Computed values

formula; system; functional; remark; isotropic ¹⁷O hyperfine coupling [MHz]; principal ¹⁷O hyperfine value (smallest in size) [MHz]; principal ¹⁷O hyperfine value (middle in size) [MHz]; principal ¹⁷O hyperfine value (largest in size) [MHz]
low-density a-InGaZnO4 model with ρ = 5.24 g·cm⁻³; "O atom (neighbours Ga at 1.89 Å (which has 3 O), Ga at 1.97 Å (4 O), In at 2.12 Å (5 O); 2.36 Å from the defect) at an O vacancy (charge +1; the missing O was bonded to 2 In, 1 Ga and 1 Zn; nearest metals Ga at 1.8 Å, Zn at 2.3 Å, In at 2.4 Å, In at 3.1 Å and Ga at 3.7 Å)"; LAK on r2SCAN geometries; "not checked against measurements; a learned potential made the glass; this form is never the stable one in HSE06"; -103; -93.0; -93.0; -124